The reaction Si-O + HCl → Si-Cl + H-O of one molecule with one Si-O bond in fluorosilicate glass (SiOF) with 7% F (modelled as Si36F8O68) (at one 1.59 Å bond picked as typical, with the attacked Si bonded to 1 F and 3 O, and the leaving O to 2 Si at an angle of 153° to the bond) was studied in r2SCAN on r2SCAN+rVV10 geometries (remark: not checked against measurements; the glass is a bond-switching model), where its ΔE(free molecule + empty glass → pre-reaction complex) equals -0.04 eV.
Within rev-vdW-DF2, CH3O overlayer on HfN(100) with both Hf and N exposed (1.03 nm² cell) (remark: the surface itself rearranges; the program warned about an electronic state; may be far too high, as forms that rebuild the surface were set aside) is found to have an electron work function at a surface coverage of 12.7 nm⁻² of 2.90 eV and an average net Bader charge on each adsorbate at 12.7 nm^-2 of -0.63 e.
the dissociation step *CH2C(O)CHC(C)O → *CH2C(O)CHCO + *C on the (0001) facet of Co was studied in harmonic transition-state theory on optB88-vdW//rev-vdW-DF2 (remark: the same calculation in rev-vdW-DF2 missed its lab check on barriers), where its log10 k_fwd (s⁻¹) at 200 °C equals 4.1, its log10 k_fwd (s⁻¹) at 300 °C equals 5.8, its log10 k_fwd (s⁻¹) at 400 °C equals 7.0 and its log10 of the site-normalized backward rate constant in s⁻¹ at unit coverages, 300 °C equals 6.9.
Within RPBE on r2SCAN+rVV10 geometries, one Co atom on free-standing nanoporous graphene with a F-terminated one-ring pore (6 C atoms removed, 6 rim atoms each bonded to one F) (remark: the same calculation in r2SCAN+rVV10 missed its lab check; a lower state that displaces an atom of the sheet isn't counted) is found to have a binding strength at the deepest site, measured from the isolated atom (positive if bound) of 0.53 eV and an energy at the most stable site relative to an adatom on the pristine sheet of -0.39 eV.
dissociation of adsorbed CHCHN into C2H2* and N* on Si-terminated NiSi2(111) was studied in harmonic transition-state theory on rev-vdW-DF2 (remark: this method missed its lab check on barriers; the surface itself rearranges), where its log10 k_fwd (s⁻¹) at 200 °C equals -7.1, its log10 k_fwd (s⁻¹) at 300 °C equals -3.6, its log10 k_fwd (s⁻¹) at 400 °C equals -1.1 and its log10 of the site-normalized backward rate constant in s⁻¹ at unit coverages, 300 °C equals 6.1.
the reaction cyclo[CH2CHCHCHCHCH]* → C6H6* + H* on Si-terminated hexagonal MoSi2(10-11) was studied in rev-vdW-DF2 (remark: this method missed its lab check), where its barrier height from the adsorbed reactant to the transition state equals 0.93 eV.
The reaction N-H* + MoO2Br2 → N-MoO2Br* + HBr at a full inhibitor layer of acetic acid (bound by AcOH + NH2* → C2H3O2* + NH3; 4.3 per nm²), less one molecule per cell, on a-Si3N4 surface bearing 4.3 NH2 groups and 4.3 NH groups per nm² (1.16 nm² cell) was studied in HSE06-D3(BJ)//r2SCAN+rVV10 (remark: not checked against measurements; its edge-sharing tetrahedra may be unusually reactive; one patch of a glass that a learned potential made; the slab has a lower form), where its apparent barrier (transition state vs. separated reactants) equals -0.18 eV, its energy barrier with respect to the adsorbed state equals 1.31 eV, its E_TS(inhibited) − E_TS(uninhibited), each at its best site equals 1.01 eV, its reaction energy with the products still adsorbed, referenced to the separated reactants equals -0.52 eV and its ΔE_r for non-interacting reactants going to non-interacting products equals -0.15 eV.
the gas-phase dissociative ionization e⁻ + GeMe2I2 → GeMeI2 + CH3⁺ + 2 e⁻ was studied in r2SCAN-D4//ωB97X-D3(BJ) (remark: not checked against measurements), where its thermochemical threshold at 0 K equals 13.03 eV.
The etch step (*Si)(*SiF)2SiF + HF(g) → (*SiF)2SiF2 + *SiH (HF breaking the Si-Si back bond) on (110)-oriented silicon in which every top surface atom carries one F atom (1.25 nm² cell) was studied in transition-state theory on RPBE//r2SCAN+rVV10 (remark: r2SCAN+rVV10 missed its lab check on barriers), where its base-10 logarithm of the reaction rate in s⁻¹ per unoccupied site, starting from the gaseous reactant at 1 Torr and 25 °C equals -28.0, its base-10 logarithm of the reaction rate in s⁻¹ per unoccupied site, starting from the gaseous reactant at 1 Torr and 250 °C equals -14.6 and its base-10 logarithm of the reaction rate in s⁻¹ per unoccupied site, starting from the gaseous reactant at 1 Torr and 600 °C equals -7.4.
interstitial hydrogen in low-density amorphous InGaZnO4 (5.53 g/cm³) (168-atom sample no. 3) was studied in r2SCAN meta-GGA (remark: a learned potential made the glass; not checked against measurements; the RPA puts such levels lower in energy), where its (+1/-1) CTL below the CBM (minimum-energy site for each charge, hydridic H only at -1) equals -0.94 eV and its energy separation E_C − E_T for the +1/-1 transition between the lowest-energy sites of the two charge states equals -0.70 eV.
a TiO2/ZrO2 superlattice (rutile phase, (001) stacking) (2 and 2 cation planes in turn, stress-free, space group I-4, the ideal rutile cell's axes a ≤ b) was studied in PBEsol on r2SCAN+rVV10 geometries (remark: not checked against measurements), where its site-averaged aa component of the Ti Born effective charge tensor equals 6.06 e, its average Z*_bb(Ti) equals 6.06 e, its mean Z*_cc(Ti) equals 6.51 e, its site-averaged aa component of the Zr Born effective charge tensor equals 5.58 e, its average Z*_bb(Zr) equals 5.58 e and its mean Z*_cc(Zr) equals 7.24 e.
the transition state in the aqueous oxidation of the Ge-H bond of Ge(SiH3)(OH)2-H (a cluster model of SiGe) by H2O2 (3 further explicit waters, etchant at 1 mol/L, one-step oxidation; at this point: Ge-O forms, H-O forms, Ge-H breaks, O-O breaks and 4 H transfers) was studied in B3LYP-D4/C-PCM, where its Ge–H_LG distance (LG: leaving group) equals 1.681 Å, its magnitude of the imaginary frequency ν‡ equals 928 1/cm, its incipient Ge–O bond length equals 2.907 Å and its angle between the incoming and leaving groups at the reaction center equals 13 °.
Random vacancies on the Si sublattice of palladium monosilicide (space group Pnma) (6.2 per 100 lattice sites, or 12% of the Si sites) was studied in DFT (PBEsol) (remark: a cell changed shape, which a film might not allow), where its density equals 7.79 g cm⁻³ and its volume change relative to the perfect crystal with the same number of lattice sites (uncertainty at least 0.5 percentage points) equals -3.9 %.
Within r2SCAN meta-GGA, wurtzite AlN with Sc on 25% of the cation sites ((0001) film at -1% biaxial strain, one quasi-random Al36Sc12N48 cell, uniform polarization reversal through the layered hexagonal structure) is found to have a spontaneous polarization P_s (half the switched charge along c) of 123.1 μC cm⁻².
Within ωB97M-V/SMD//B3LYP-D4, the aqueous cleavage of the Si-N bond of SiCl(OH)2-NHSiH3 (a cluster model of nitride with leftover Cl) by water (3 further explicit waters, in pure water, associative path) (remark: this method missed its lab check; ωB97M-V's Si-N barriers are far below those from measured etch rates) is found to have an electronic part (gas phase) of the Gibbs activation barrier at 25 °C of 31.5 kJ mol⁻¹, a continuum solvation contribution to the Gibbs energy of activation at 25 °C of -41.7 kJ mol⁻¹, a ZPE correction to the activation free energy at 25 °C of 15.9 kJ mol⁻¹, a thermal enthalpy term ΔH‡_therm of the Gibbs energy of activation at 25 °C of -5.2 kJ mol⁻¹ and an entropic contribution (−TΔS‡) to the Gibbs free energy of activation at 25 °C of 56.3 kJ mol⁻¹.
Within RPBE//r2SCAN+rVV10, the reaction OH* + aniline → NHPh* + H2O (surface group's replacement) on α-cristobalite SiO2(101) surface with a single-silanol density of 4.9 nm⁻² (1.63 nm² cell) (remark: not checked against measurements) is found to have an activation energy with respect to the adsorbed reactant of 1.95 eV, an apparent activation energy (TS relative to the separated reactants) of 1.81 eV, an E_b,rev referenced to the adsorbed products of 1.20 eV and a max(E_j − E_i) over all states i and later states j of the reaction path, including the desorbed state of 2.06 eV.
Within transition-state theory on r2SCAN+rVV10, MoCl5 adsorbed on a full inhibitor layer of trichloro(propyl)silane (bound by Si(nPr)Cl3 + H* → SiC3H7Cl2* + HCl; 2.7 per nm²) on amorphous Al2O3 surface with an OH density of 7.2 nm⁻² (1.11 nm² cell, gas at 10 Pa) (remark: not checked against measurements; one patch of a glass that a learned potential made; the slab has a lower form; with estimated vibrations) is found to have a log10 of the fractional coverage of physisorbed or chemisorbed intact molecules in equilibrium with the gas at 400 °C, not counting reactions of -7.3.
The Al-vacancy pair (Al_{Sn}–v_{O}) in rutile stannic oxide (space group P42/mnm) (charge +1, atom: Sn with 5 O at 1.97 to 2.04 Å, 2.3 Å from the defect) was studied in HSE06 ΔSCF on r2SCAN geometries (remark: such values missed their lab check, which had only other elements), where its Sn 3d core-level shift relative to the perfect crystal equals 0.93 eV.
Within r2SCAN on r2SCAN+rVV10 geometries, a Cl atom (bonded to 3 Cu of the surface) of reacted ClF (split into F (on Cu) and Cl (on Cu)) on adsorbate-free Cu(111) (coverage 1.14 per nm²) (remark: other products may be lower) is found to have a ground-state q_Bader(Cl) of -0.53 e, a Bader charge of Cl with the core hole (hole charge included) of -0.02 e and an adsorbate Bader electron gain in the core-hole state (overstates charge transfer) of 0.51.
Within DFT (PBEsol), the Ru adatom on Si-terminated CsCl-type RuSi(111) (ideal cut, lowest-energy termination) (remark: the same calculation in r2SCAN missed its lab check on pure metals' adatoms; this ideal face wouldn't be stable in equilibrium) is found to have a migration barrier of 2.30 eV and an E_f + E_m, stoichiometric, 300 °C of 3.48 eV.
the aqueous half-reaction [SnF2(OH)2(H2O)2] + 2 e⁻ ⇌ [SnF2(OH)2]²⁻ + 2 H2O was studied in ωB97M-V/C-PCM//B3LYP-D4 with no outer waters and a literature proton hydration energy (remark: the same calculation in ωB97M-V/SMD missed its lab check), where its standard electrode potential relative to the standard hydrogen electrode (SHE) equals -0.38 V.
the gas-phase reaction HfCp2Cl2 + Si(NH2)3 → HfCp2Cl + SiCl(NH2)3 (second reactant: a molecular model of a K centre, which is a threefold Si with an unpaired electron; surface modeled: silicon nitride) was studied in PBE0-D3(BJ)//ωB97X-D3(BJ) (remark: not checked against measurements; a far lower saddle may exist; strong spin-orbit coupling is left out), where its activation enthalpy ΔH‡ at 298 K for the doublet pathway from isolated reactants equals 1.7 kJ mol⁻¹.
gaseous BMe3(thf) (thf: tetrahydrofuran) was studied in PBE0-D3(BJ), where its central-atom-to-ligand B-C distance equals 1.603 Å, its central-atom-to-ligand B-O distance equals 1.746 Å, its IAO net atomic charge on the central boron atom equals 0.27 e and its q_Bader(B), central atom equals 2.00 e.
O at the asymmetric 35.4° grain boundary (1 -4 1)/(-11 -4 5) (Σ27) in bcc Mo (lowest arrangement found, 3.17 solute atoms per nm²) was studied in r2SCAN meta-GGA (remark: the solute changed the boundary's structure), where its minimum O-Mo internuclear distance equals 2.03 Å, its avg. Bader charge (O solutes) equals -1.20 e and its avg. Voronoi volume (O solutes) equals 12.2 Å^3.